DFT results

At the DFT (r2SCAN) level, B2SeS2 in P21/m, No. 11 shows a ρ_calc of 2.35 g cm⁻³, a decomposition energy ΔEd (compound minus competing phases) of 28 meV/atom and an atomisation energy per atom of 4.54 eV/atom.
According to r²SCAN+rVV10, Co2IBr5 in Fdd2, No. 43 has a magnetic moment per atom of 0.00 μ_B/atom.
At the DFT (r2SCAN) level, NaLi2Mg3N3 in I-4m2, No. 119 shows a ρ_calc of 2.53 g cm⁻³, a decomposition energy ΔEd (compound minus competing phases) of 129 meV/atom and an atomisation energy per atom of 3.21 eV/atom.
At the r²SCAN+D4 level, LiRh2Bi6 in R-3, No. 148 shows a heat of formation of -0.20 eV/atom.
At the DFT (PBE) level, SrWO4 (strontium tungstate) in P6422, No. 181 shows an average volume per atom of 21.0 Å3/atom.
According to DFT (r2SCAN), beta-sulphur trioxide has a ρ_calc of 2.39 g cm⁻³, a decomposition energy ΔEd (compound minus competing phases) of -186 meV/atom and an atomisation energy per atom of 3.99 eV/atom. When SO3 (P21/c) is measured, the density is 2.42 g/cm³ (asbestos-like form). When SO3 (phase not stated) is measured, the cohesive energy is 1480.8 kJ/mol, or 3.8369 eV per atom (298 K).
According to DFT (r2SCAN), Na2AgI4 in P-1 has a ρ_calc of 4.53 g cm⁻³, a decomposition energy ΔEd (compound minus competing phases) of 12 meV/atom and an atomisation energy per atom of 2.36 eV/atom.
At the r²SCAN+rVV10 level, MgIn2Se4 (magnesium indium selenide) in Cmcm, No. 63 shows an average volume per atom of 28.7 Å3/atom.